First-principles data

Mn$_3$Ti$_5$N$_5$ (space group P4/mmm) was studied in DFT-r2SCAN, where its shear modulus equals 141 GPa and its Young's modulus equals 339 GPa. Within r²SCAN+D4, a Hf$_2$SBr$_2$(0001) slab (space group P6$_3$/mmc) is found to have a work function of 3.03 eV.